Zr5GeSb2 in I4/mcm; DFT (r2SCAN); resistivity–mean free path product along the worst axis: 33.8 ×10⁻¹⁶ Ω m²